First-principles data

With HISS, we obtain for Pb₂SeTe (P3m1) a volume per atom of 39.8 Å3/atom.
Calculations on SrCaP4 (C2) with DFT (PBEsol) yield a volume per atom of 21.2 Å3/atom.
With HSE06 hybrid DFT, we obtain for Ca₅Ir₃S₁₂ (P6̄2m) a volume per atom of 20.2 Å3/atom.
Calculations on Sr2BaBN3 (P4/mmm) with r2SCAN meta-GGA yield a volume per atom of 19.1 Å3/atom.